RbAgS₃ (space group C2/c, #15), (001) surface, 14.0-Å-thick slab; HISS; E_vac − E_VBM 5.39 eV
RaCd₂P₂ (space group P3̄m1, #164), (112̄0) surface, 6.6-Å-thick slab; BEEF-vdW; E_vac − E_VBM 3.99 eV
KIO₂F₂ (space group Pca2₁, #29), (100) surface, 8.3-Å-thick slab; mBEEF; E_vac − E_VBM 6.92 eV
Cu2InAlSe4 (space group I-42m), (100) surface, 5.7 Å film; vdW-DF2; E_vac − E_VBM 5.23 eV